r²SCAN predicts that Ga6Mn6Sc [Imm2] has a field gradient Vzz (Sc) of 1.30 ×10²¹ V/m², a field gradient's asymmetry (Sc) of 0.43, a quadrupole coupling size (Sc) of 6.94 MHz and a highest NQR line (Sc) of 1.46 MHz.
r²SCAN predicts that Zn3NiTa2 [P63/mmc] has an interband ε2 (3 eV) of 13 and an interband ε2 (5 eV) of 7.5.